orthorhombic KRb3Cl4F4 (Amm2, orthorhombic) by GGA-PBEsol → electron band mass 1.45 m_e
tetragonal Mg2Zn3Se5 (I-4m2, tetragonal) by GGA-PBEsol → hole effective mass mh* harmonically averaged over directions 0.325 m_e, VRH shear modulus G 21.37 GPa, E_Hill 57.01 GPa, c11 93.94 GPa, c12 28.71 GPa
Cu2CaGeTe4 (I-42m), -2.4% biaxial strain in the (100) plane by HSE → V/N 30 Å³ per atom
monoclinic LaSc2F3At6 (Cm, monoclinic) by rVV10 → V/N 29 Å³ per atom